PtCs2Cl2Br2 (Pmm2, #25), -2% biaxial strain in the (001) plane | HISS | lowest optical phonon frequency at Γ (imaginary shown as negative) 49.50 cm⁻¹
BiHgOS (C2, #5) | r2SCAN | lowest optical phonon frequency at Γ (imaginary shown as negative) 11.02 cm⁻¹ | ε_∞ (isotropic average) 8.467 | isotropically averaged refractive index n(λ → ∞) 2.910
barium magnesium chromium oxide (Ba2MgCrO6) (Fm-3m, #225) | r2SCAN | lowest optical phonon frequency at Γ (imaginary shown as negative) 130.0 cm⁻¹
barium iridium zinc nitride (Ba2IrZnN) (P4/mmm, #123) | HSE06 | lowest optical phonon frequency at Γ (imaginary shown as negative) 32.13 cm⁻¹
In3GaPSb3 (R3m) | r2SCAN | lowest optical phonon frequency at Γ (imaginary shown as negative) 30.17 cm⁻¹
SnGe2SiTe8 (P-4, #81) | r2SCAN | lowest optical phonon frequency at Γ (imaginary shown as negative) 27.40 cm⁻¹
CoPd5 (P-62m), +0.75% biaxial strain in the (10-10) plane | PBEsol | lowest optical phonon frequency at Γ (imaginary shown as negative) 100.2 cm⁻¹
strontium ruthenium iridium selenide (SrRuIrSe6) (P312, #149) | SevenNet-l3i5 (machine-learned potential) | lowest optical phonon frequency at Γ (imaginary shown as negative) -41.20 cm⁻¹
HfPt2Au (I4/mmm), -1% biaxial strain in the (001) plane | PBEsol | lowest optical phonon frequency at Γ (imaginary shown as negative) 112.1 cm⁻¹
CaMg5As4 (P-3m1), -1.5% biaxial strain in the (10-10) plane | HSE12 | lowest optical phonon frequency at Γ (imaginary shown as negative) 65.25 cm⁻¹
gold indium telluride (AuInTe4) (C2/m, #12), +3% biaxial strain in the (001) plane | PET-OMat-S (machine-learned potential) (remark: doubtful: the cell's symmetry or starting geometry may have kept it from a lower structure) | lowest optical phonon frequency at Γ (imaginary shown as negative) -55.64 cm⁻¹
NbSbO5 (P4/n, #85) | PBEsol | lowest optical phonon frequency at Γ (imaginary shown as negative) 69.03 cm⁻¹ | ε_∞ (isotropic average) 4.950 | isotropically averaged refractive index n(λ → ∞) 2.225
cesium potassium silver antimonide (CsKAgSb) (P21/m, #11), -2.4% biaxial strain in the (001) plane | r2SCAN | lowest optical phonon frequency at Γ (imaginary shown as negative) 39.82 cm⁻¹
Hg2Cd2Mg2TeS5 (C2, #5), +3% uniaxial strain along [010] | r2SCAN | lowest optical phonon frequency at Γ (imaginary shown as negative) 18.37 cm⁻¹
B4N2PAs (Pmm2, #25) | PBEsol | lowest optical phonon frequency at Γ (imaginary shown as negative) 198.3 cm⁻¹
ferroelectric LiNbO3 (R3c) | r2SCAN | lowest optical phonon frequency at Γ (imaginary shown as negative) 156.1 cm⁻¹ | κ_l,avg (300 K) 4.475 W/m-K | lattice contribution to the thermal conductivity normal to the c axis at 300 K 4.019 W/m-K | lattice thermal conductivity parallel to c (300 K) 5.387 W/m-K | mean κ_lat of the monoisotopic crystal at T = 300 K 4.482 W/m-K [experiment: thermal conductivity 4.18 W/(m K), thermal conductivity 4.5 W/(m K) (single crystal, in the basal plane, 300 K), thermal conductivity 4.4 W/(m K) (single crystal, along c, 300 K)]